monolayer HfSSe stacked on monolayer PdSe2 was studied in r2SCAN+rVV10, where its interfacial binding energy (E_b) equals 14.25 meV/Å^2, its interlayer separation equals 3.305 Å and its interfacial dipole shift equals 0.047 eV.